{"compound": "CrAl₂Ga₂", "space_group": "#69", "method": "WC", "remark": "doubtful: it includes the strain energy of another functional's geometry", "energy of mixing from CrGa4 and CrAl4 in the Im-3m structure [meV/atom]": -11.57}